First-principles data

MoWCSi [Pmm2, no. 25] by r2SCAN → enthalpy of formation 0.04 eV per atom
AgCdCl₃ [P-31m, no. 162], at the lattice parameters of MgAgCl₃ by evGW0@r2SCAN → theoretical electronic band gap 4.59 eV
Mg₅Se₂Te₃ [R3m, no. 160] by PET-MAD-S 1.6 (machine-learned potential) → lowest ω_opt(Γ) (< 0 if imaginary) 29.10 cm-1
Y₂AsO₂ [I4/mmm, no. 139] by HSE06 → lowest ω_opt(Γ) (< 0 if imaginary) 65.85 cm-1
CaYSn2 [P4/mmm] by HSEsol → theoretical electronic band gap 0.00 eV
Ba₃SiSe₄O [R3m, no. 160] by r2SCAN → enthalpy of formation -2.05 eV per atom
AlAg₃ [P-6m2, no. 187] by HSE06 → density of electronic states g(E) within roughly 0.2 eV on either side of the Fermi level 0.149 states/eV per atom
BiIn₂Au₂Sb [P-4m2, no. 115] by r2SCAN+SOC → mean atomic volume 25.8 Å³/atom
MnCuZn6 [P4/mmm], +2% biaxial strain in the (001) plane by r2SCAN → density of electronic states g(E) within roughly 0.2 eV on either side of the Fermi level 0.263 states/eV per atom, largest local magnetic moment (spin contribution) 3.701 μ_B, average in-plane normal stress (+ tensile, − compressive) 1.902 GPa
SrCa3Cl8 [Pm-3m] by PET-OMat-S (machine-learned potential) → mean atomic volume 26.5 Å³/atom
BaSrS2O6 [R-3], on the lattice of BaSrSe2O6 by HISS → theoretical lowest direct band-gap energy E_dir 6.589 eV
FeIr₂Zr [P4/mmm, no. 123] by LDA (VWN) → density of electronic states g(E) within roughly 0.4 eV on either side of the Fermi level 1.082 states/eV per atom, electron spin polarization in an energy window around EF -33.52 %, largest local magnetic moment (spin contribution) 1.730 μ_B
BaV2PdO8 [P-3] by r2SCAN → mean atomic volume 14.2 Å³/atom
LiSe₈ [P-1, no. 2] by HSE06+D3(BJ) → lowest ω_opt(Γ) (< 0 if imaginary) 30.72 cm-1
alpha-SnS [Pnma, no. 62] by HSE06 → lowest ω_opt(Γ) (< 0 if imaginary) 38.13 cm-1
marcasite-type RuN₂, under uniaxial strain of +3% in the [001] direction by PET-OMAD-S (machine-learned potential) → mean atomic volume 8.9 Å³/atom
NaCl-type InSe, under uniaxial strain of +3% in the [001] direction by rev-vdW-DF2 → mean atomic volume 25.7 Å³/atom
Zn₂AgAu₂Ca [P-3m1, no. 164], ε_biax = -3% in the (0001) plane by BEEF-vdW → mean atomic volume 20.0 Å³/atom
SnInAg [I4mm, no. 107] by PBEsol → mean atomic volume 22.3 Å³/atom
CsO₂Cl [Cmcm, no. 63] by PBEsol → total (electronic + ionic) dielectric constant 6.9
β-MoB [Cmcm, no. 63] by PBEsol (remark: without LO-TO splitting) → ω_max(Γ) 702 cm-1
TaRu3B [Pm-3m] by LDA → mean atomic volume 12.8 Å³/atom
Hg₃Cd₂Te₅ [R3m, no. 160], ε_biax = -3% in the (0001) plane by HSE06 → theoretical lowest direct band-gap energy E_dir 0.413 eV
Ti2In [Cmcm], -0.75% biaxial strain in the (001) plane by PET-OMat-S (machine-learned potential) (remark: without LO-TO splitting) → ω_max(Γ) 264 cm-1
Pt2Te [P63/mmc] by BEEF-vdW → density of electronic states g(E) within roughly 0.2 eV on either side of the Fermi level 0.489 states/eV per atom
NaAlSe2 [I4/mcm] by WC → enthalpy of formation -1.08 eV per atom
AlCuMg₂Se₄ [I-42m, no. 121] by r2SCAN+D3(BJ) → theoretical lowest direct band-gap energy E_dir 1.939 eV
Ag₂NaKSe₂ [P-3m1, no. 164] by LMBJ → conduction-band effective mass 0.19 mₑ
GaP [I4/m, no. 87], at a pressure of 1 GPa by SOGGA → density of electronic states g(E) within roughly 0.2 eV on either side of the Fermi level 0.326 states/eV per atom
InZnScLu [I4/mmm, no. 139], ε_biax = -1.5% in the (110) plane by r2SCAN → density of electronic states g(E) within roughly 0.2 eV on either side of the Fermi level 0.618 states/eV per atom, energy difference ΔE with respect to the unstrained lattice 2.580 meV per atom, average in-plane normal stress (+ tensile, − compressive) -1.350 GPa
Mg₅SrSb₄ [P-3m1, no. 164] by r2SCAN+rVV10 → conduction-band effective mass 0.34 mₑ
Ir₃NbSi₄ [R3, no. 146] by r2SCAN → theoretical electronic band gap 0.00 eV